First-principles data

r2SCAN run on LiF(211) [Fm-3m], 15.5 Å slab model cleaved along a stepped path, 5.64 Å by 6.91 Å cell, F atom 1.48 Å deeper than the atom nearest the vacuum (remark: the clean faces are a reconstruction, which may need heat to form) finished: Bader charge = -0.91 e, shortest F-Li distance = 1.891 Å
r2SCAN run on TaN(01-12) [P-6m2], WC-type structure, 16.3 Å slab, cut between atomic planes 0.42 Å apart, with N outermost on one side and Ta on the other, reconstructed in a cell of 2.94 × 11.69 Å, on the side cut with N outermost, for the outermost N atom (remark: r2SCAN probably overstates the clean faces' magnetism) finished: Bader charge = -1.41 e, shortest N-Ta distance = 1.922 Å, atomic magnetic moment = 0.00 μB